DFT results

At the DFT (r2SCAN) level, F₃Mo in No. 204 shows a formation energy of -2.56 eV/atom.
According to DFT-PBE, IrMg₂ in No. 139 has a formation energy of -0.30 eV/atom.